DFT results

At the RPBE level, a dangling orbital on nitrogen bridging two Si atoms close to where nitrided SiO2 meets the (001) face of silicon (1.9 Å into the amorphous SiO2 from interface 2, total charge 0, reaction: N-H + H′2 → N-H′ + HH′) (remark: one path at one site in one model; the same calculation in HSE06 missed its lab check) shows a forward barrier height of 3.53 eV, a reverse energy barrier of 3.52 eV and a reaction energy of 0.00 eV. According to RPBE, a Ge dangling bond (backed by three Ge) near the interface of GeO2 on Ge(001) (1.5 Å into the Ge from interface 2, total charge 0, reaction: Ge-H → bare Ge + H in a nearby bond) (remark: one path at one site in one model; may include a change elsewhere in the stack; more than one step, with one saddle converged; not checked against measurements) has a forward barrier height of 1.34 eV.